First-principles data

## Y6AgGa2 (Immm, orthorhombic)
r2SCAN results
remark: metallic, and in good metals electrons carry most of the heat
K/G: 1.55
longitudinal sound velocity v_L: 4.42 km s⁻¹
transverse sound velocity: 2.60 km s⁻¹
v_m: 2.89 km s⁻¹
characteristic Debye temperature Θ: 286 K
theoretical minimum κ_L: 0.59 W/m·K

## CuAg2 (I4/mmm, tetragonal)
r2SCAN results
unscreened free-carrier plasma energy ħω_p: 8.62 eV
minimum principal-axis bare plasma energy ħω_p,min: 8.31 eV
Q_LSP (−ε′/ε″) at 633 nm: 5.6
solar absorptance of an opaque sample: 14 %
fraction of daylight transmitted by a 10-nm-thick film: 55 %
spectral width of the hyperbolic regime: 0.00 eV

## Ca2ScTaN4 (P2/m, monoclinic)
r2SCAN results
formation enthalpy: -1.63 eV atom⁻¹

## LaCoRhAs2 (P4/nmm, tetragonal)
r2SCAN results
saturation magnetization: 0.14 T
spin polarization ratio at the Fermi level: -13 %

## Ba4AcIr3O12 (C2/m)
r2SCAN results
formation enthalpy: -2.16 eV atom⁻¹

## Ba2ZnGa4Si3 (P-4m2)
r2SCAN results
color coordinate L*: 81
a* coordinate in CIELAB color space: 0.00
b*: 1
C* (CIELAB color): 2

## La2HgOsO8 (C2/m, monoclinic)
r2SCAN results
shortest Os–O distance: 1.84 Å
shortest Hg–O distance: 1.97 Å
shortest La–O distance: 2.33 Å

## Gd2IrPb (P4/mmm, tetragonal)
r2SCAN results
Gd 5d contribution to N(E_F) in states per eV per Gd atom: 0.44
Gd 4f contribution to N(E_F) in states per eV per Gd atom: 0.024
Ir 5d contribution to N(E_F) in states per eV per Ir atom: 0.47
Pb 6s contribution to N(E_F) in states per eV per Pb atom: 0.028
Pb 6p contribution to N(E_F) in states per eV per Pb atom: 0.24

## Nb5Au4Si4 (I4/m)
r2SCAN results
shortest Au–Si distance: 2.48 Å
shortest Nb–Si distance: 2.62 Å

## BaSn5 (Immm, orthorhombic)
r2SCAN results
formation enthalpy: -0.29 eV atom⁻¹

## CsBaNp2O7 (P4/mmm, tetragonal)
HSE06 results
calculated smallest direct band-gap energy E_g,dir: 2.34 eV

## Sc2O(TeO3)2 (C2/c, monoclinic)
r2SCAN results
linear pressure coefficient of E_g: -10.0 meV/GPa
calculated change in band gap per unit volumetric strain: 0.67 eV
calculated a_V (lowest direct gap): 0.22 eV
hydrostatic bulk modulus: 67.1 GPa

## C9H16O4 (P-1, triclinic)
r2SCAN+rVV10 results
linear pressure coefficient of E_g: -19.5 meV/GPa
calculated change in band gap per unit volumetric strain: 0.26 eV
calculated a_V (lowest direct gap): 0.44 eV
hydrostatic bulk modulus: 13.5 GPa

## Cs4PaU3S12 (Im-3m, cubic)
r2SCAN+rVV10 results
VB1–VB2 splitting in the spin channel of the VBM: 0.00 eV

## SrIrIn3Ga (Pmma, orthorhombic)
r2SCAN results
ω_p: 3.80 eV
rms band velocity at the Fermi level: 6.57 ×10⁵ m/s
interconnect figure of merit ρλ: 23.4 ×10⁻¹⁶ Ω m²
minimum plasma frequency: 3.10 eV
maximum plasma frequency: 4.14 eV
resistivity–mean free path product along the best axis: 19.7 ×10⁻¹⁶ Ω m²

## Na2Cu2SnS4 (C2/m)
r2SCAN results
Cu 3d contribution to N(E_F) in states per eV per Cu atom: 0.052
Sn 5s contribution to N(E_F) in states per eV per Sn atom: 0.007
Sn 5p contribution to N(E_F) in states per eV per Sn atom: 0.001
S 3p contribution to N(E_F) in states per eV per S atom: 0.039

## Ca2Au3Ga4Bi (P-4m2)
r2SCAN results
avg. Bader vol. (Ca): 15.2 Å³
avg. Bader vol. (Au): 28.5 Å³
avg. Bader vol. (Ga): 18.4 Å³
avg. Bader vol. (Bi): 28.2 Å³

## SrIrPtAl2 (P4/nmm, tetragonal)
r2SCAN results
unscreened free-carrier plasma energy ħω_p: 4.48 eV
minimum principal-axis bare plasma energy ħω_p,min: 3.10 eV
energy of the lowest plasmon mode: 14.12 eV
Q_LSP (−ε′/ε″) at 633 nm: 0.28
solar absorptance of an opaque sample: 39 %
fraction of daylight transmitted by a 10-nm-thick film: 24 %

## Cs2KSb2 (C2/c)
r2SCAN+rVV10 results
atomic volume: 47.7 Å³/atom

## ScTa3Ru4 (Pmmm, orthorhombic)
r2SCAN results
electric field gradient V_zz at Sc: -1.23 ×10²¹ V/m²
asymmetry parameter η of the Sc EFG tensor: 0.59
absolute value of eQV_zz/h at the scandium nucleus: 6.54 MHz
highest nuclear quadrupole resonance frequency of scandium: 1.35 MHz

## CsLiPuCl5 (C2/c, monoclinic)
r2SCAN+U results
absolute value of eQV_zz/h at the lithium nucleus: 0.023 MHz
highest nuclear quadrupole resonance frequency of lithium: 0.013 MHz

## SrMgF4 (Cmc21, orthorhombic)
r2SCAN results
absolute value of eQV_zz/h at the magnesium nucleus: 0.810 MHz
highest nuclear quadrupole resonance frequency of magnesium: 0.240 MHz

## Pt3Si2 (Cmcm)
r2SCAN results
bulk elastic modulus: 219 GPa

## ScRhIrGa (Pmmm, orthorhombic)
r2SCAN results
interband imaginary permittivity ε″ at 3 eV: 14
interband imaginary permittivity ε″ at 5 eV: 15